Compound, Symmetry, Theory, Remark, Magnetic moment [μB per atom]
Nb₆GaTe, Pm3̄, PBEsol, -, 0.0
Na₂PdSb, F4̄3m, r2SCAN, -, 0.0
LiCeRh₂P₂, P3̄m1, r2SCAN, -, 0.0
Ra2ZrSe4, I4/mmm, r2SCAN+rVV10, -, 0.0
KGa2I3Br4, P1, r2SCAN+rVV10, -, 0.0
Pr₄Sc₅Rh₇O₂₄, P2₁/c, r2SCAN, 4f moments left out, 0.0
Ba₂NbN₃, Cmc2₁, r2SCAN+rVV10, -, 0.0
La₂RhAs, R3̄m, r2SCAN+rVV10, -, 0.0
MoTc, Pm-3m, r2SCAN, -, 0.0
BaPdSb, P6̄m2, r2SCAN, -, 0.0
HoBeSiH, P4/nmm, r2SCAN, 4f moments left out, 0.0
Zr₅AlSn₃, P6₃/mcm, r2SCAN, -, 0.0
MgPtIn, F4̄3m, PBEsol, -, 0.0
LiCl₃·2H₂O, P1, r2SCAN+rVV10, -, 0.0
LaIn₂, P6/mmm, r2SCAN, -, 0.0
NaTlO, Cm, r2SCAN+rVV10, -, 0.0
Ba4Mo8N17, P312, PBEsol, -, 0.0
Pb₂(CN₂)S, P2₁/m, r2SCAN, -, 0.0
CuSeCN, P6₃mc, r2SCAN+D4, -, 0.0
Na₃VO₄, I4̄2m, r2SCAN, -, 0.0
Ru2Os8B13H, R3m, r2SCAN, -, 0.0
rhombohedral BiI3, R-3, r2SCAN+rVV10, -, 0.0
Ce2ThO6, Immm, r2SCAN, -, 0.0
Zn₃PIBr₂, Pm, r2SCAN+rVV10, -, 0.0
hexagonal Y₂O₂S, P3̄m1, r2SCAN+rVV10, -, 0.0
Ba2CaIr4, Immm, r2SCAN, -, 0.1
Fe₃Rh₂Sn, P3̄m1, r2SCAN+rVV10, -, 1.7
AgAuF₄, I4/mcm, r2SCAN, -, 0.0
delafossite SmCuO₂, -, r2SCAN+rVV10, 4f moments left out, 0.0
LiHF₂, Pmn2₁, HSE06, -, 0.0
K₂Nb₂Si₃O₁₂, P6̄, r2SCAN, -, 0.0
TlF, P4/nmm, vdW-DF-cx, -, 0.0